r²SCAN run on AlN, substitutional P impurity at the N site (P_N), defect charge of 0 finished: mean Bader charge on 4 Al atoms at 2.2 Å from the defect centre = 2.35 e, Bader partial charge q on one aluminum atom lying 3.1 Å from the defect center = 2.40 e, mean Bader charge on 10 N atoms at 3.2 Å from the defect centre = -2.40 e, Bader partial charge q on one nitrogen atom lying 4.9 Å from the defect center = -2.41 e
r2SCAN on r2SCAN+rVV10 geometries run on hydroxylated (0001) surface of α-Al2O3 with a bridging OH density of 15.3 nm⁻², Al atom (bonded to F and 2 C, and to O of the surface) of intact adsorbed AlMe2F, surface coverage 0.73 nm⁻² finished: Bader charge on Al in the ground state = 2.38 e, atoms-in-molecules (AIM) charge on Al with the core vacancy present and its charge counted = 2.60 e, adsorbate Bader electron gain in the core-hole state (overstates charge transfer) = 0.17